First-principles data

With r²SCAN+rVV10, we obtain for MnNi2Bi (space group P4/mmm) a ΔHf of 0.11 eV per atom.
Calculations on HfO(C2O4) (space group No. 15) with r²SCAN+rVV10 yield a ΔHf of -2.13 eV per atom.
With r²SCAN+rVV10, we obtain for Bi2SO5 (space group No. 13) a ΔHf of -1.47 eV per atom.
Calculations on Zr2O4(CO2) (space group P-1) with r²SCAN+rVV10 yield a ΔHf of -2.95 eV per atom.
With r²SCAN+rVV10, we obtain for palladium(II) selenite (PdSeO3) (space group No. 11) a ΔHf of -0.70 eV per atom.
Calculations on Bi2IrO5 (space group P1) with r²SCAN+rVV10 yield a ΔHf of -1.18 eV per atom.
As measured, Bi2O3 (monoclinic, P21/c) has a formation enthalpy of -574 kJ/mol (298 K). Calculations on bismuth sesquioxide (Bi2O3) (space group No. 43) with DFT (r2SCAN) yield a ΔHf of -1.20 eV per atom.
With r²SCAN+U, we obtain for SrCo2GeO6 (space group No. 12) a ΔHf of -1.93 eV per atom.